chromium sulfide bromide (CrSBr) in Pmmn by r²SCAN -> magnetic polarization (J = μ_0M) from r2SCAN 0.52 T
Pd2VSe4 in Pbam by r²SCAN -> ρ 6.73 g/cm³, energy above the convex hull of competing phases 89 meV atom⁻¹, atomization energy per atom 3.79 eV atom⁻¹, DOS at the Fermi level 0.24 per eV per atom
BiRuO4 in C2 by r2SCAN+rVV10 -> magnetic moment 0.00 Bohr magnetons per atom
Fe4SiCl12F4 in F-43m by r2SCAN+U+rVV10 -> rigidity modulus 23 GPa, E-modulus 57 GPa
HoFe4Al8 in I4/mmm by r²SCAN -> B0 120 GPa
FeHfZrS5 in C2/m by HSE06+D3 -> calculated minimum direct band gap 1.56 eV, ρ 5.04 g/cm³
CuIrO3 in P21212 by r²SCAN -> magnetic moment 0.00 Bohr magnetons per atom
InSi in Cccm by GGA-PBEsol -> formation energy from the elements 0.03 eV atom⁻¹
Tl2BaGeTe4 in I-42m by HSE06 -> calculated minimum direct band gap 0.99 eV
Hf2Si in I4/mcm by r²SCAN -> magnetic moment 0.00 Bohr magnetons per atom
Ag2W6O19 in Cmc21 by HSE06 -> calculated minimum direct band gap 2.96 eV, calculated band gap with SOC 2.90 eV, ρ 7.28 g/cm³, energy above the convex hull of competing phases 26 meV atom⁻¹
CsBa3PbBi in Pmc21, (110) surface by r2SCAN+rVV10 -> surface energy σ 0.47 J m-2
LaCu2Au4 in Pna21, no spin by r²SCAN -> V/N 18.4 A^3/atom
Pt2SiAs in P21/m by r²SCAN -> ρ 11.95 g/cm³, energy above the convex hull of competing phases 163 meV atom⁻¹, atomization energy per atom 5.25 eV atom⁻¹, DOS at the Fermi level 0.37 per eV per atom
Cu2ScGaS4 in I-4 by derived from r2SCAN and from the RPA on formation and cohesion (on r2SCAN's orbitals) -> absolute deviation of the functional's formation energy E_f from the RPA value 0.00 eV atom⁻¹
B3P2S in R-3m by r2SCAN+rVV10 -> formation energy from the elements -0.41 eV atom⁻¹
CrZrO4 in I41md by a test of r2SCAN's magnetic order (no splitting calculated) (remark: not an altermagnet) -> HSE06 mean altermagnetic band splitting 0.000 eV
NiPtGeO5 in Cc by r2SCAN+U (remark: the magnetic order is undecided) -> largest local moment 1.66 Bohr magnetons, saturation magnetisation μ_0M_s 0.00 T, E(lowest non-FM order) − E(FM) 0.0 meV per magnetic atom
Ag3GaI4 in Cm, compare: mixture by GGA-PBEsol -> GGA-PBEsol atomic volume 33.16 A^3/atom, PBEsol formation energy -0.194 eV atom⁻¹
Mn2Zn3Sb4 in P3m1 by r2SCAN+rVV10 -> V/N 21.8 A^3/atom
Mg4In2O6(O2) in P21/c by r²SCAN -> formation energy from the elements -2.27 eV atom⁻¹
Co2Ni4N in Cmmm, double counting: fixed, bands: r2scan, kelvin: 600 by r2SCAN+DMFT at 600 K with no U on the anions and a fixed double counting -> share of the density of states projected onto magnetic ions at the poorer gap edge in dynamical mean-field theory (0 if there is no gap or a wide band sets it) 0.00 %
YNb2Al4 in I4/mmm, (103) surface by r²SCAN -> surface energy σ 1.95 J m-2
CPN3 in Pnma by r2SCAN+rVV10 -> formation energy from the elements -0.06 eV atom⁻¹
CuInBr4 in P-3 by r2SCAN+rVV10 -> formation energy from the elements -0.78 eV atom⁻¹
Na2Cd3S6 in P-4m2 by r2SCAN+rVV10 -> formation energy from the elements -0.68 eV atom⁻¹
SmAlSF4 in Amm2 by r2SCAN+rVV10 (remark: 4f moments left out; the magnetic order is undecided) -> largest local moment 0.15 Bohr magnetons, saturation magnetisation μ_0M_s 0.00 T, magnitude of the spin polarization at the Fermi level 23 %, E(lowest non-FM order) − E(FM) 3 meV per magnetic atom
AcTiO3 in Pnma, bands: r2scan, kelvin: 600 by r2SCAN+DMFT on the frontier bands at 600 K -> z component of the instantaneous local moment in frontier-band DMFT 1 Bohr magnetons
Mn4Fe in I4/m by r²SCAN -> V/N 13.0 A^3/atom
Co3Fe7SbO16 in P63mc by r2SCAN+U -> ρ 5.30 g/cm³, energy above the convex hull of competing phases 33 meV atom⁻¹
Ru5B2 in P-6m2 by r²SCAN -> magnetic moment 0.00 Bohr magnetons per atom
Li11TiP5 in Cm by r²SCAN -> B0 40 GPa